Computed values

Formula	Space group	Case	Theory	Remark	Result	observed
Al5AuRu4	P4/mmm	-	PET-OMat-S (machine-learned potential)	without LO-TO splitting	top zone-centre optical mode 359 cm⁻¹	-
ZnPbTi4N2	P-6m2	Al substituting for Ti (site 2 of 2), 1 in 16	HSE06	-	DOS near EF (about ±0.4 eV) 0.410 states/eV per atom	-
Al4AsCu2PSe4	C222	-	rSCAN	doubtful: it includes the strain energy of another functional's geometry	formation energy referenced to the I-4m2 phases of CuAl2AsSe2 and CuAl2PSe2 0.445 meV per atom	-
strontium arsenide	Immm	-	r²SCAN+SOC	doubtful: it includes the strain energy of another functional's geometry	formation enthalpy -1.3 eV atom⁻¹	Sr3As2 (phase not stated): formation enthalpy = -147.3 kcal/mol, or -1.278 eV/atom (298 K)
Li2NiO3	C2/m	(010) surface, 4.2 Å film	PBEsol+SOC	-	γ_surf 2.3 J/m²	-
Sc9Al3N2	P-3m1	neutral Sc vacancy (13-fold site), 28-atom cell	PBEsol	-	DOS near EF (about ±0.4 eV) 0.713 states/eV per atom	-
F3LiMoNa2O3	R3	-	CHGNet 0.3.0 (machine-learned potential)	doubtful: the cell and its end members may not have kept one structure	formation energy referenced to the R3 phases of Na3MoO3F3 and Li3MoO3F3 -1.399 meV per atom	-
PtSe2TaTe2	Pm	sheet, 1-layer slab	r²SCAN+D3(BJ)	-	energy of cleavage 0.4 J/m²	-